Computed values

## amorphous InGaZnO4 generated with a cooling rate of 270 K/ps, Ga atom (bonded to 4 O; to 5 O without the defect; 2.31 Å from the defect) at an O vacancy with one H 3.0 Å away (charge -1; as H on metal; the missing O was bonded to 1 In, 1 Ga and 1 Zn; the metals nearest to the vacant site are Zn at 1.6 Å, In at 2.0 Å, Ga at 2.5 Å, Zn at 3.1 Å and Zn at 3.5 Å)
r2SCAN results
remark: not checked against measurements; a learned potential made the glass; it may ionize in a larger cell; metals trap two of the electrons, and in HSE06 such forms are almost never as stable as charge +1; includes a lasting rearrangement of the glass; without the cell's charged background, about 0.2 eV higher per unit of positive charge; with the core hole its sign may differ
Ga 1s binding energy shift without final-state effects, relative to the Ga average in the defect-free film: -0.17 eV
initial-state ΔBE(Ga 1s) vs. the same atom without the defect: 0.03 eV

## GaMe3 adsorbed on GaN(0001), with three F for every four top Ga atoms, coverage 0.95 per nm², reacted: split into GaC2H6 (on F and Ga) and CH3 (on Ga), 1 Ga-C bond opened
ωB97M-V//r2SCAN+rVV10 results
remark: not checked against measurements; the slab has an unscreened polarization field; other products may be lower
reactive adsorption energy relative to the gas-phase molecule (negative = exothermic): -3.26 eV